Calculated properties

amorphous InGaZnO4 of low density (5.24 g/cm³), O atom (bonded to 1 In and 2 Zn; 2.98 Å from the defect) at interstitial H (charge -1; as H on metal; nearest metals Zn at 1.6 Å, Zn at 2.6 Å, Ga at 2.7 Å, Zn at 3.1 Å and In at 3.1 Å) by LAK on r2SCAN geometries (remark: such values missed their lab check; a learned potential made the glass; usually not the lowest form at this charge) => NQCC C_Q for ¹⁷O 4.31 MHz
Zr-substitutional Mo in freestanding ML 1T-ZrSe2 by r2SCAN+rVV10+SOC (remark: depends on the cell's size; such values missed their lab check) => (+1/0) donor level above the valence band -0.23 eV, (+1/0) donor level below the conduction band 0.92 eV, position of the +1/0 defect transition level relative to E_vac -6.06 eV
thermal ALD of Ni2Si on Ni-terminated δ-Ni2Si(100) (axes b < a < c) from Ni(CH2CHCH2)Cp, then SiHCl3, then H2, doses: 10 Pa for 2 s then 100 Pa for 10 s then 100 Pa for 10 s, with 5 s purges by a mean-field microkinetic model on rev-vdW-DF2 (worse than guessing on published processes) (remark: this model missed its lab check; growth from the precursor alone may be false; the precursor already loosens a ligand as it lands; the model has no sink for the precursor's carbon, so any that stays limits growth; no sign that the precursor is stable; some by-products' volatility is assumed; the precursor may go on decomposing, so the real window may end far lower; the film may be impure; a dose's limit may be the assumed depth at some temperatures) => upper temperature limit of the ALD window (scanned from 50 to 400 °C) 400 °C
hafnium oxide (#29), Hf-site Lu, N↑ − N↓ equivalent to 1 μB at q = 0 and 0 μB at q = -1 by HISS (remark: the same atoms are lower as another defect; such values missed their lab check) => emission bandwidth at 0 K for electron capture by a center of charge 0 0.55 eV
W (single atom) / free-standing 1L h-BN with divacancy by RPBE on r2SCAN+rVV10 geometries (remark: the same calculation in r2SCAN+rVV10 missed its lab check) => E_ads at the most favorable site, referenced to the isolated atom, positive for binding 8.19 eV, transition-state energy relative to the isolated atom, for passage through the sheet -7.25 eV, energy change from an adatom on the pristine sheet to the most stable site -8.31 eV, saddle-point energy for permeation through the sheet, relative to an adatom on the pristine sheet -7.37 eV
diamond cubic Si (Fd-3m), interstitial F next to interstitial O, charge +1, C1 but nearly Cs symmetry, atom: the defect's F, with 2 Si as neighbours by DFT (r2SCAN) => Si-F-Si angle 138 degrees
bixbyite indium oxide, In-site Ca paired with an In-site vacancy, ground-state configuration along the migration path by DFT (PBEsol) (remark: the pair may not be bound; a rival form or path lies close; not checked against measurements) => relaxation volume (charge state -4, electron reservoir at the VBM) 15.1 Å^3, relaxation volume ΔV_rel of the -4 charge state, Fermi energy at the conduction band edge -6.1 Å^3
reaction of aqueous HF with GeH2(SiH3)-H (a cluster model of SiGe) that breaks the Ge-H bond, with 3 extra water molecules treated explicitly, 1 mol L⁻¹ etchant, direct pathway involving no adduct by ωB97M-V/SMD//B3LYP-D4 (remark: this method missed its lab check; ωB97M-V's barriers for Ge and SiGe are far above those from measured etch rates) => in vacuo electronic energy contribution to the free energy of activation at 25 °C 128.9 kJ mol⁻¹, continuum solvation term of the activation Gibbs energy ΔG‡ at 25 °C -27.3 kJ mol⁻¹, ZPE correction to the activation free energy at 25 °C -2.1 kJ mol⁻¹, thermal enthalpy term ΔH‡_therm of the Gibbs energy of activation at 25 °C 0.2 kJ mol⁻¹, -TΔS term in the Gibbs free energy barrier at 25 °C 46.6 kJ mol⁻¹
beta′-AgZn, relaxed using the r2SCAN functional by hybrid DFT (HSE06) => ρ₀λ product (constant mean free path approximation) 8.18 ×10⁻¹⁶ Ω m²
β-Si3N4 (P63/m), Mn on Si's site, charge -2, 5 unpaired electrons, no free-carrier scattering, 1e20 defects/cm³ by PBEsol (partly with r2SCAN force constants) + T-matrix and Boltzmann transport (remark: the same calculation in r2SCAN missed its lab check on dopants that give free carriers; the defect's scattering is probably a little low; leaves out scattering by the defect's spin or reorientation; this method makes the pure crystal's conductivity far too high) => mean phonon-defect scattering rate at 2 THz (force-constant perturbation only) 1.8 ns⁻¹, mean phonon-defect scattering rate at 3 THz (force-constant perturbation only) 19 ns⁻¹, mean phonon-defect scattering rate at 4 THz (force-constant perturbation only) 41 ns⁻¹, mean phonon-defect scattering rate at 6 THz (force-constant perturbation only) 240 ns⁻¹, mean phonon-defect scattering rate at 8 THz (force-constant perturbation only) 190 ns⁻¹, mean phonon-defect scattering rate at 12 THz (force-constant perturbation only) 130 ns⁻¹
gas-phase dissociative ionization e⁻ + InH2(tBu) → InH2⁺ + tBu + 2 e⁻ by ωB97M-V//ωB97X-D3(BJ) (remark: not checked against measurements) => thermochemical threshold at 0 K 8.87 eV
initially bare MgO(100) surface at HBr coverage of 2.8 nm⁻², reaction HBr(g) → HBr(surface, split or whole), simulation cell with a 1.41 nm² cross-section parallel to the surface by RPBE//r2SCAN+rVV10 (remark: not checked against measurements; a rebuilt layer, which a real surface needn't reach) => avg. reaction energy, zero to current coverage -0.83 eV, ΔEr averaged over the coverage interval starting at 0.7 nm⁻² and ending at this coverage -0.79 eV